Formula & System & Method & Isotropic ¹³C hyperfine coupling a [MHz] & Axial ¹³C hyperfine coupling b (A∥ = a + 2b) [MHz] & Net spin on the atom (in its Voronoi cell) [electrons] \\
\hline
cubic diamond (carbon) & Al-S pair (Al_C–S_C), charge 0, spin 1/2, about Cs symmetry, nucleus: C with 4 C at 1.52 to 1.57 Å, 2.48 Å from the atom with the most spin, mean of 2 alike & DD-PBE0 on HSE06 geometries & 32.7 & 0.94 & 0.013 \\